Computed values

SnGeSiN4 (space group No. 6), [010]–[001] shear strain: +5.4% | PBE | electron band mass: 0.26 m0
MgO (magnesium oxide), +3% (001) biaxial strain, out-of-plane dimension fixed | PBEsol | hole effective mass m_h* harmonically averaged over directions: 0.808 m0 | energy relative to the unstrained structure: 17.67 meV atom⁻¹ | mean in-plane normal stress in the tension-positive convention: 9.676 GPa
AlB2-type molybdenum diboride, (0001) biaxial strain, ε = -1% | BLYP | lowest zone-centre optic mode frequency (negative when imaginary): 243.8 cm^-1
MgSnP2 (space group No. 156) | revPBE | calculated E_gap: 0.00 eV
LiPO3 (lithium metaphosphate) (space group No. 167) | LDA (remark: doubtful: it includes the strain energy of another functional's geometry) | formation energy: -2.34 eV per atom [experiment: LiPO3 (monoclinic, P2/c): formation enthalpy = -1254.8 kJ/mol (298 K)]
TaPV2O10 (space group No. 6) | r2SCAN (remark: doubtful) | electron band mass: 4.93 m0
PbNbO3 (space group No. 221), (001) biaxial strain, ε = -3.6% | PBE | average DOS within approximately ±0.2 eV of the Fermi level: 0.356 states/eV per atom
Ru2PtNi (space group P3m1) | PET-OMat-S (machine-learned potential) | C44: 70.02 GPa | VRH Poisson's ratio: 0.327 | aggregate compressional wave velocity V_P: 5.229 km s⁻¹ | polycrystalline shear wave velocity: 2.654 km s⁻¹ | Debye temperature from elastic constants: 370.6 K
CuIn (space group R-3m), on the lattice of AuIn | revPBE | average DOS within approximately ±0.2 eV of the Fermi level: 0.427 states/eV per atom | average Fermi velocity: 11.62 10⁵ m/s
MnFeSn4 (space group No. 97) | PBEsol | volume per atom: 18.4 Å3/atom
Hf2PtNiGe2 (space group No. 115), (001) biaxial strain, ε = -1% | PBE (remark: without LO-TO splitting) | top zone-centre optical mode: 237 cm^-1
Sn2SeTe (space group P4/mmm), at 1.5 GPa | PBEsol | compression modulus: 57 GPa
ZrCo2 (space group No. 227), (001) biaxial strain, ε = +1.5% | LDA | average DOS within approximately ±0.2 eV of the Fermi level: 1.272 states/eV per atom
Al4SbAs3 (space group No. 215), uniaxial [001] strain of +1.5% | SCAN | hole effective mass m_h* harmonically averaged over directions: 0.214 m0
GaAl3S4 (space group I-42m), at 2.5 GPa | PBEsol | average DOS within approximately ±0.2 eV of the Fermi level: 0.083 states/eV per atom
SnGeS2 (space group No. 123) | PET-OMAD-S (machine-learned potential) | formation energy: -0.34 eV per atom